Relaxed structures from a DFT study of these cases:
- interstitial Ar in TiAlN2 (I41/amd); Ar takes a site of N and pushes that atom out
- a neutral Al vacancy in TiAlN2 (I41/amd); reconstructed, with one Ti atom moved from its own site to a site of Al
- Ar trapped at a vacancy of Al in TiAlN2 (I41/amd)
- a neutral N vacancy in TiAlN2 (I41/amd)
- Ar trapped at a vacancy of N in TiAlN2 (I41/amd)
- a neutral Ti vacancy in TiAlN2 (I41/amd); reconstructed, with one Al atom moved from its own site to a site of Ti
- Ar trapped at a vacancy of Ti in TiAlN2 (I41/amd)
- Ar migration by the interstitial mechanism in TiAlN2 (I41/amd); at rest Ar takes a site of N and pushes that atom out

They can include metastable forms, forms that only their symmetry keeps from distorting, and reference structures, such as a clean host or a free molecule. Many lattices were held, and may come from another functional. Learned potentials proposed many of the starting structures, and made any amorphous part.

A supercell (32 Al, 1 Ar, 63 N and 32 Ti atoms), relaxed in r2SCAN:
128
Lattice="-8.3154 -8.3154 0 8.3154 -8.3154 0 0 8.3154 8.3222" pbc="T T T"
Al -2.079 -14.537 0.004
Ti 0.01 -12.472 0.007
Al -6.211 -10.356 0
Al -2.08 -10.408 0.004
Al 2.051 -10.356 0.001
Al -6.264 -6.274 0.001
Al 2.105 -6.274 0.001
Ti 4.146 -4.157 0.006
N -2.08 -12.472 0.103
N 2.002 -12.472 0.128
N -2.08 -8.409 0.112
N -6.237 -8.315 0.117
N 2.078 -8.315 0.117
N 6.236 -8.22 0.112
Ar -2.082 -4.157 0.061
N 2.153 -4.157 0.128
N -2.08 -6.189 1.924
N -2.079 -2.124 1.925
N -2.079 -10.403 1.979
N 2.08 -10.396 1.974
N -6.235 -6.233 1.974
N 2.076 -6.233 1.974
N 6.236 -6.226 1.979
N 2.076 -2.081 1.974
Al -2.08 -12.472 2.07
Al 2.049 -12.472 2.105
Ti 0.005 -10.393 2.086
Ti 4.154 -10.392 2.077
Al -2.079 -8.37 2.098
Al 2.078 -8.315 2.093
Al 6.236 -8.26 2.099
Ti -4.161 -6.237 2.078
Ti 0.002 -6.237 2.077
Ti 4.151 -6.236 2.086
Al 2.108 -4.157 2.105
Ti 0.003 -2.078 2.077
Ti 4.151 -2.078 2.086
Al 2.078 0.001 2.093
Ti 0.005 2.079 2.086
N 0.001 -12.472 2.191
N -4.152 -8.314 2.184
N -0.007 -8.314 2.184
N 4.163 -8.316 2.184
N -4.114 -4.157 2.175
N -0.046 -4.157 2.175
N 4.156 -4.157 2.191
N -0.006 0 2.184
Al -2.08 -4.157 2.38
N -2.079 -8.315 4.045
N 6.236 -4.157 3.998
N -2.079 0.001 4.045
N 2.078 -8.315 4.054
Al -8.265 -4.157 4.149
N -6.225 -4.157 4.058
N 2.066 -4.157 4.058
Al 4.107 -4.157 4.149
N 2.078 0.001 4.054
Ti -2.079 -10.386 4.166
Ti 2.081 -10.382 4.16
Al 0.01 -8.316 4.162
Al 4.146 -8.314 4.162
Ti -2.079 -6.266 4.186
Ti 2.076 -6.248 4.161
Al -4.2 -4.157 4.19
N -2.079 -4.157 4.176
Al 0.04 -4.157 4.19
Ti 2.076 -2.066 4.16
Ti -2.079 -2.048 4.186
Al 0.01 0.002 4.162
Al 4.146 0 4.162
Ti -2.079 2.072 4.166
Ti 2.081 2.067 4.16
N 0.003 -10.391 4.266
N -4.159 -6.233 4.268
N 0 -6.233 4.268
N 4.154 -6.239 4.266
N -4.159 -2.081 4.268
N 0 -2.081 4.268
N 4.154 -2.076 4.266
N 0.003 2.077 4.266
Ti 6.236 -4.157 5.974
N -0.007 -8.309 6.132
N 4.17 -4.157 6.123
N -4.152 -0.005 6.132
N -0.007 -0.005 6.132
N 4.163 0.006 6.132
N -0.014 4.159 6.124
Al -0.003 -10.391 6.239
Ti -2.079 -8.283 6.196
Al 0.006 -6.231 6.242
N -4.146 -4.157 6.152
Ti -2.08 -4.157 6.25
N -0.013 -4.157 6.152
Al -4.165 -2.083 6.242
Al 0.006 -2.083 6.242
Al 4.159 -2.075 6.239
Ti -6.237 0.001 6.245
Ti -2.079 -0.031 6.196
Ti 2.078 0.001 6.245
Al -4.156 2.077 6.239
Al -0.002 2.077 6.239
Al 4.151 2.084 6.242
Ti 2.082 -4.157 6.272
Ti 2.075 4.158 6.272
N -2.08 -6.227 6.35
N 2.079 -6.237 6.355
N -6.238 -2.077 6.355
N -2.079 -2.087 6.35
N 2.079 -2.077 6.355
N 6.236 -2.087 6.365
N -2.079 2.088 6.366
N 2.077 2.079 6.355
N 0.007 -6.233 8.22
N -4.166 -2.081 8.22
N 0.007 -2.081 8.22
N 4.18 -2.087 8.214
N -4.135 2.088 8.214
N -0.024 2.088 8.213
N 4.149 2.082 8.22
N -0.024 6.229 8.213
Ti 3.905 -4.157 8.287
Al 6.236 -1.742 8.305
Ti -8.275 0.029 8.317
Ti -4.199 -0.027 8.318
Ti 0.04 -0.027 8.317
Ti 4.116 0.029 8.318
Al -2.079 1.744 8.305
Ti 0.25 4.158 8.29

A supercell (32 Al, 1 Ar, 64 N and 31 Ti atoms), relaxed in r2SCAN:
128
Lattice="-8.3154 -8.3154 0 8.3154 -8.3154 0 0 8.3154 8.3222" pbc="T T T"
Al -2.046 -14.577 0.001
Ti 0.002 -12.448 0.001
Al 2.096 -10.375 0.008
N -6.282 -8.315 0.05
Ti -4.144 -8.315 0.024
Ti -0.015 -8.315 0.005
Al -6.267 -6.262 0.005
Al 2.096 -6.254 0.009
Ti 0.001 -4.182 0.001
Al -2.046 -2.052 0.002
Al 2.048 -2.053 0.005
Al -0.017 0 0.034
N 2.077 -12.473 0.087
N -2.075 -12.425 0.054
N -2.087 -8.315 0.147
N 2.091 -8.315 0.063
Ti 4.236 -8.315 0.137
N -2.075 -4.203 0.055
N 2.077 -4.157 0.087
N -2.082 -10.394 1.974
N 2.063 -10.432 1.987
Ar 6.124 -8.303 2.04
N -6.23 -6.204 1.985
N -2.081 -6.235 1.973
N 2.064 -6.198 1.987
N 6.257 -5.915 1.979
N -2.062 -2.389 1.981
N 2.085 -2.11 1.986
Al -2.094 -12.387 2.074
Ti 0.012 -10.416 2.061
Al -6.206 -8.314 2.068
Al -2.069 -8.316 2.08
Al 1.963 -8.313 2.091
Ti 4.204 -6.285 2.086
Ti -4.179 -6.237 2.072
Ti 0.01 -6.213 2.061
Ti 8.276 -6.226 2.109
Al -6.227 -4.153 2.079
Al -2.093 -4.238 2.073
Al 2.089 -4.162 2.079
Ti -0.037 -2.089 2.11
Ti 4.135 -2.077 2.072
Ti -4.117 -2.033 2.086
N 0.247 0 2.118
N 0.035 -12.462 2.181
N -4.18 -8.315 2.183
N -0.004 -8.315 2.186
N 3.779 -8.317 2.22
N -4.187 -4.167 2.177
N 0.034 -4.167 2.181
N 4.129 -4.147 2.177
N -2.08 -8.315 4.006
N 2.015 -8.315 4.118
Ti 6.236 -6.259 4.103
N -6.239 -4.157 4.076
N -2.079 -4.167 4.091
N 2.076 -4.157 4.076
N 6.237 -4.148 4.091
Ti -2.079 -2.058 4.105
Al -0.029 0 4.125
N 2.103 0 4.091
Al -0.003 -12.458 4.163
Al 0.008 -8.315 4.166
Ti -2.085 -6.239 4.159
Ti 2.076 -6.235 4.175
Al -4.159 -4.155 4.156
Al -0.003 -4.173 4.163
Al 4.156 -4.16 4.156
Ti -6.24 -2.079 4.175
Ti 2.08 -2.078 4.162
Ti 6.23 -2.074 4.161
Al -4.148 0 4.158
Al 4.13 0 4.152
Ti 2.081 2.079 4.163
N -0.002 -10.396 4.261
N -4.163 -6.234 4.261
N -0.002 -6.234 4.261
N 4.153 -6.238 4.267
N -4.162 -2.076 4.265
N -0.001 -2.068 4.259
N 4.153 -2.081 4.26
N 0 2.068 4.258
N -2.08 0 4.393
Ti -2.099 -8.315 6.121
N -4.159 -4.159 6.143
N 0 -4.163 6.146
N 4.156 -4.155 6.143
N 4.157 0.001 6.143
N 0 4.164 6.146
N 0.009 -8.315 6.161
Ti 2.098 -8.315 6.209
Ti -2.079 -4.17 6.248
Ti 2.079 -4.158 6.248
Ti 6.236 -4.144 6.247
Al -4.151 -2.074 6.245
Al -0.007 -2.073 6.239
N -4.178 0 6.171
N 0.019 0.001 6.158
Ti 2.061 0.001 6.23
Al -4.15 2.075 6.245
Al -0.007 2.073 6.239
Ti 2.079 4.159 6.249
Al -0.005 -10.368 6.255
Al -0.005 -6.263 6.255
N -2.081 -6.222 6.31
N 2.077 -6.236 6.34
N -6.238 -2.078 6.339
N -2.079 -2.078 6.344
N 2.083 -2.077 6.345
Al 4.159 -2.062 6.253
N 6.234 -2.092 6.31
Ti -2.069 0.001 6.349
N -2.079 2.079 6.344
N 2.083 2.078 6.346
Al 4.16 2.063 6.253
N 6.32 -0.002 8.043
N -0.005 -6.302 8.237
N -4.166 -2.08 8.223
N 0.005 -2.077 8.217
N 4.177 -2.075 8.235
N -4.166 2.081 8.223
N 0.005 2.078 8.217
N 4.178 2.077 8.234
N -0.004 6.302 8.237
Ti -4.159 -4.154 8.316
Ti 4.157 -4.16 8.316
Al -2.085 -2.095 8.321
Al -2.085 2.096 8.321
